## regular Ga-O bond near the interface of Al2SiO5-covered GaN(0001), 0.1 Å into the amorphous Al2SiO5 from interface 1, the Ga face, (0001), of GaN against Al2SiO5, total charge 0, reaction: Ga-O + H2 → Ga-H + H-O
HISS results
remark: one path at one site in one model; the products have a lower arrangement; not checked against measurements
E_FS relative to neutral site + H2(g): 1.69 eV

## HfO2 [Pca21], Mg on Hf's site, net spin 0 μB at charge 0 and 1 μB at charge -1
HISS results
remark: one charge is never the lowest (negative U); such values missed their lab check
vertical hole photoionization energy of the defect in charge state 0: 6.94 eV

## bare, distorted (100) surface of cubic TaN, surface Ta atom (bonded to 5 N, and to Sn of the adsorbate; 0.7 Å below the adsorbate-free surface's top heavy atom) beside reacted Sn(NMe2)4 (split into C6H18N3Sn (on Ta) and C2H6N (on Ta)), surface concentration Γ = 0.65 nm⁻²
r2SCAN+rVV10 results
remark: the thin slab distorts; the surface is metastable, as it has a lower form; other products may be lower
minimum bond distance r_min(Ta–N): 2.17 angstrom
largest bond length d(Ta–N): 2.38 angstrom
r(Ta_surf–Sn_ads): 2.82 angstrom

## beta-trisilicon tetranitride, Hf–Hf defect pair (Hf_Si–Hf_Si), charge -1, spin 1/2, about C1 symmetry, nucleus: Si with 4 N at 1.64 to 1.74 Å, 3.1 Å from the atom with the most spin
PBEsol on HSE06 geometries results
remark: the isotropic part lacks core polarization
²⁹Si a_iso: -65.1 MHz
anisotropic part b of the silicon-29 hyperfine interaction (where A∥ = a + 2b): -3.09 MHz

## a Si vacancy near the interface of nitrided SiO2 on the polar faces of 4H-SiC, 5.8 Å into the 4H-SiC from interface 1, the Si face, (0001), of 4H-SiC against nitrided SiO2, at a site bonded to 4 C
HSE06 results
remark: one site in one model; the defect moves or rebonds away from this site; this method missed its lab check
Fermi contact term of the C-13 hyperfine interaction on the highest-spin-density atom, charge state +1: 110.6 MHz

## TiC [Fm-3m], Ga migration by the vacancy mechanism, on C's site, paired with a vacancy of C
r2SCAN results
remark: not checked against measurements
solute–vacancy binding energy (positive = attractive): 0.07 eV

## wurtzite zinc monoxide [P63mc], Ag–vacancy defect pair (Ag_Zn–Va_Zn), charge 0, spin 1/2, about Cs symmetry, nucleus: Zn with 4 O at 1.94 to 2.01 Å, 2.01 Å from the atom with the most spin, mean of 2 alike
HSE06 results
remark: the isotropic part lacks core polarization
⁶⁷Zn principal hyperfine coupling constant (smallest in magnitude): -14.5 MHz
middle ⁶⁷Zn A-tensor principal value (ordered by magnitude): -15.7 MHz
largest-magnitude principal value of the ⁶⁷Zn hyperfine tensor: -19.4 MHz

## amorphous In-Ga mixed oxide with a molar In-to-Ga ratio of 2:1, O atom (bonded to 1 In and 2 Ga; 2.96 Å from the defect) at an O vacancy (charge 0; the missing O was bonded to 1 In and 2 Ga; nearest metals Ga at 1.5 Å, In at 2.1 Å, Ga at 2.1 Å, In at 3.0 Å and In at 3.5 Å)
r2SCAN results
remark: not checked against measurements; a learned potential made the glass; with the core hole its sign may differ
initial-state O 1s core-level binding energy shift relative to the O average in the defect-free film: -0.20 eV
ΔE_B(O 1s, initial state) with respect to the same site in the defect-free cell: -0.05 eV

## TiO2:Y (rutile, 2 Y_Ti + 1 V_O in 8 f.u.), lowest-energy config. found, fully strained (101) epi film on SnO2, SG P1
r2SCAN+rVV10 results
remark: not checked against measurements; the film keeps a shear from its dopants' order
basal-parameter misfit strain imposed on the film plane (+ tensile, − compressive): 0.20 %
c-parameter misfit strain imposed on the film plane (+ tensile, − compressive): 2.05 %

## P63mc ZnO containing 1.2×10²¹ cm⁻³ of Ce_Zn substitutional defects (2.78% of Zn sites), neutral dopants in periodic images, cell of undoped host at r2SCAN, C_s, no SOC
r2SCAN results
remark: not checked against measurements; another form is close in energy, and other methods may prefer it
mean energy of the minority-spin Ce f level in the conduction band (above the valence band edge): 4.29 eV
bottom of the minority-spin Ce f level in the conduction band (above the valence band edge): 3.62 eV
top of the minority-spin Ce f level in the conduction band (above the valence band edge): 5.64 eV
filling of the minority-spin Ce f level in the conduction band: 0.0 %
share on Ce of the minority-spin Ce f level in the conduction band: 80 %

## 4H-carborundum, O–Ti defect pair (O_C–Ti_Si), 4H polytype, charge -1, spin 1/2, on the hexagonal site of C and the quasi-cubic site of Si, about Cs symmetry, nucleus: Ti with 1 O at 2.04 Å, 3 C at 2.07 to 2.30 Å and 1 Si at 2.61 Å, part of the defect and with the most spin
HSE06 results
remark: transition-metal guests' couplings missed their lab check; much of the isotropic part may be the PAW potential's error; the orbital term is left out, and may be large
isotropic part of the ⁴⁷Ti hyperfine tensor: 23.4 MHz

## H2 adsorbed on Ru(10-15) precovered with 1.8 dmbd per nm², 1.69 nm² cell, dmbd: 2,3-dimethylbutadiene
rev-vdW-DF2 results
remark: this method missed its lab check on clean surfaces; an adsorbed state may be short-lived; it may split as it lands
adsorption energy ΔE_ads (exothermic negative): -0.55 eV

## Sc,V-codoped polar orthorhombic HfO2 (Pca2₁) with 6.25% Sc and 6.25% V on the cation sites, cell and ions relaxed to zero stress, single Hf28Sc2V2O64 SQS cell
PBEsol results
one third of the trace of the static dielectric tensor at fixed strain: 29.1
clamped static relative permittivity along a (long axis): 29.9
static relative permittivity ε_r along the b axis at constant strain: 28.0
static dielectric constant parallel to the polarization axis c at constant strain: 29.5

## low quartz (silicon(IV) oxide), Ge–Na defect pair (Ge_Si–Na_i), charge 0, spin 1/2, about C1 symmetry, nucleus: O with 2 Si at 1.61 Å, 3.63 Å from the atom with the most spin
DD-PBE0 on HSE06 geometries results
remark: this charge is never the stable one
¹⁷O Fermi contact term: -7.06 MHz
anisotropic ¹⁷O hyperfine coupling constant b (A∥ = a + 2b): -0.95 MHz
¹⁷O quadrupole coupling constant: -5.56 MHz
net unpaired spin inside the atomic Voronoi polyhedron: 0.019 electrons

## reaction in water in which H2O2, acting with HF, oxidizes the Ge–Si bond of GeH3-SiH3 (a molecular model of SiGe), stepwise oxidation mechanism, with 3 additional explicit waters, etchant as a preformed complex at 1 M
PBE0-D3(BJ)/SMD//B3LYP-D4 results
remark: this method missed its lab check; no saddle was found, so a constrained structure stands in for it; in ωB97M-V/SMD it lies below a neighboring minimum, so is no barrier from that side
G_rel of the 1st TS (forming Si–O bond, 25 °C, zero at separated reactants): 102.7 kJ/mol

## alpha-quartz GeO2 [P3121], interstitial K, in the lowest form on its migration path
PBEsol results
remark: not checked against measurements
relaxation volume ΔV_rel of the +1 charge state, Fermi energy at the valence band edge: 33.1 Å³
relaxation volume at charge +1, Fermi level at the bottom of the conduction band: 38.1 Å³

## a-InGaZnO4 terminated by OH at an areal density of 6.9 nm⁻², band of the O-H stretch of OH bonded to Ga and In (one mode per cell) at the reacting site before the step O-HfCl3* + H2O → O-HfCl2(OH)* + HCl (earlier: HfCl4 binds at O-H and loses Cl as HCl), A_cell = 1.2 nm²
rev-vdW-DF2 results
remark: not checked against measurements; one small patch, and a learned potential made the glass; other bonds also changed, which the equation doesn't show
infrared intensity I_⊥ (per cell, field perpendicular to the surface plane): 8.3 km/mol

## tetragonal (P42/nmc) phase of ZrO2 with cation-site Al on 6.25% of cation sites and anion-site H on 3.12% of anion sites, cell and ions relaxed to zero stress, single Zr30Al2O62H2 SQS cell
r2SCAN+rVV10 results
Born effective charge Z* of Al (average): 3.28 e
Born effective charge Z* of Zr (average): 5.36 e
Born effective charge Z* of O (average): -2.67 e
Born effective charge Z* of H (average): -0.99 e

## HfSiO4 [I41/amd], P on Si's site next to Ti on Hf's site, charge -3, spin 1, about C1 symmetry, nucleus: Ti with 7 O at 2.10 to 2.44 Å, part of the defect and with the most spin
HSE06 results
remark: not checked against measurements
⁴⁷Ti quadrupolar coupling constant: 46.6 MHz
η_Q: 0.80

## zirconium(IV) silicate [I41/amd], N–P defect pair (N_O–P_Si), charge -1, spin 1/2, about C1 symmetry, nucleus: O with 1 P at 1.55 Å and 2 Zr at 2.25 to 2.27 Å, 2.27 Å from the atom with the most spin
DD-PBE0 on HSE06 geometries results
remark: this charge is never the stable one
¹⁷O Fermi contact term: 6.01 MHz
anisotropic ¹⁷O hyperfine coupling constant b (A∥ = a + 2b): -1.23 MHz
¹⁷O quadrupole coupling constant: -5.24 MHz
net unpaired spin inside the atomic Voronoi polyhedron: 0.039 electrons

## bixbyite In2O3 [Ia-3], N on O's site next to Sn on In's site, charge +1, spin 1/2, on the In site with 6 O at a mean 2.18 Å, about C1 symmetry, nucleus: O with 4 In at 2.10 to 2.24 Å, 2.92 Å from the atom with the most spin
HSE06 results
¹⁷O A-tensor eigenvalue of smallest magnitude: 0.62 MHz
intermediate-magnitude principal value of the ¹⁷O hyperfine tensor: 1.32 MHz
largest-magnitude principal value of the ¹⁷O hyperfine tensor: -18.7 MHz
core contribution to the ¹⁷O Fermi contact term: 5.19 MHz

## rhombohedral LaAlO3 [R-3c], interstitial Ga, in the lowest form on its migration path
HSE06 results
remark: rough, as the host's stress is far from linear; a rival form or path lies close; not checked against measurements
P_min (q = +3, E_F at VBM), lowest principal value of the elastic dipole tensor P_ij (P > 0 for expansion): 17.2 eV
elastic dipole P_mid (intermediate eigenvalue, positive for outward expansion of the crystal), charge +3, E_F = VBM: 20.1 eV
maximum eigenvalue of the elastic dipole tensor P_ij for q = +3 and E_F = E_VBM (positive = expansive): 42.0 eV

## SiCl4 adsorbed on Si-terminated C54-TiSi2(111) precovered with 3.7 N(CH3)2 per nm², 1.36 nm² cell
optB88-vdW//rev-vdW-DF2 results
remark: the same calculation in rev-vdW-DF2 missed its lab check on clean surfaces
adsorption energy ΔE_ads (exothermic negative): -0.50 eV
ΔE_ads relative to the clean surface (positive = weaker adsorption): -0.01 eV

## wurtzite BeO with Zn on 25% of the cation sites, stress-free, one quasi-random Be36Zn12O48 cell, uniform polarization reversal through the layered hexagonal structure
HSE06 on r2SCAN+rVV10 geometries results
calculated electronic band gap (at the transition state): 5.3 eV

## zinc-blende indium monophosphide [F-43m], P–S defect pair (P_In–S_P), defect charge +1, point group C3v
RPBE at r2SCAN's lattice results
remark: further local modes may be missing
average distance between the defect P atom and 3 neighboring P atoms (64-site supercell, single k-point): 2.272 angstrom
⟨d(S–In)⟩ (defect S, 3 neighbors, 64-site cell, 1 k-point): 2.530 angstrom

## a single Nb adatom on Rh(110)
r2SCAN+rVV10 results
remark: this method missed its lab check on barriers; the adatom is metastable, as it's lower once it enters or rearranges the surface; the slab's magnetism may be an artefact
activation energy for adatom hopping along the easiest direction: 0.256 eV
activation energy for adatom hopping in the second easiest direction: 1.778 eV
activation energy for adatom exchange with a surface atom: 0.271 eV

## aqueous conversion of [Cu(NH3)(H2O)5]³⁺ (octahedral, triplet) to [Cu(NH3)(H2O)5]³⁺ (octahedral, singlet)
ωB97M-V/SMD//B3LYP-D4 with no outer waters results
remark: not checked against measurements
standard free energy change ΔG° at 25 °C: 51.8 kJ/mol

## hexagonal lanthanum sesquioxide [P-3m1], Al–N defect pair (Al_La–N_O), charge 0, spin 1/2, on the O site with 6 La at a mean 2.73 Å, about Cs symmetry, nucleus: La with 6 O at 2.38 to 2.75 Å and 1 N at 2.70 Å, 2.7 Å from the atom with the most spin, mean of 2 alike
r2SCAN on HSE06 geometries results
remark: this charge is never the stable one; the isotropic part lacks core polarization
isotropic hyperfine constant a_iso of ¹³⁹La: -19.8 MHz
¹³⁹La dipolar hyperfine term A_dip (A∥ = A_iso + 2A_dip): 2.95 MHz

## interstitial S in the subsurface of Co/Si-terminated CoSi2(110), S in its lowest-energy position at 2.15–4.3 Å depth, 1.2 atoms nm⁻²
rev-vdW-DF2 results
remark: a host atom moved far off its site
maximum relaxation distance of any host atom: 1.24 angstrom
deformation energy E_def of the host lattice: 3.19 eV

## sublimation Li2(C11H26N3)2(s) → Li2(C11H26N3)2(g) (C11H26N3 has SMILES CN(C)CCN(C)CC[N-]C(C)(C)C), ordered representation of a disordered molecular crystal, in space group P21/c, primitive cell containing 4 formula units
r2SCAN-D4//rev-vdW-DF2 results
remark: the same calculation in rev-vdW-DF2 missed its lab check on differences between like compounds
E_sub (no ZPE or thermal corrections): 118.1 kJ/mol
sublimation enthalpy at 298 K from the static energy with a −2RT correction: 113.1 kJ/mol
static sublimation energy (D4 dispersion term only): 83.6 kJ/mol

## gas-phase dissociative ionization e⁻ + AsH2(SMe) → AsH2 + SMe⁺ (rearranged) + 2 e⁻
ωB97M-V//ωB97X-D3(BJ) results
remark: not checked against measurements
0 K thermochemical limit for the reaction: 10.28 eV

## amorphous In-Zn mixed oxide with a molar In-to-Zn ratio of 2:1, O atom (bonded to 2 In and 1 Zn; to 2 In and 2 Zn without the defect; 2.88 Å from the defect) at an O vacancy (charge +2; the missing O was bonded to 3 In; nearest metals In at 2.0 Å, In at 2.3 Å, Zn at 3.3 Å, In at 3.3 Å and In at 3.6 Å)
r2SCAN results
remark: not checked against measurements; a learned potential made the glass; the structure isn't a minimum in HSE06; includes a lasting rearrangement of the glass; without the cell's charged background, about 0.2 eV higher per unit of positive charge; with the core hole its sign may differ
initial-state O 1s core-level binding energy shift relative to the O average in the defect-free film: -0.36 eV
ΔE_B(O 1s, initial state) with respect to the same site in the defect-free cell: -0.23 eV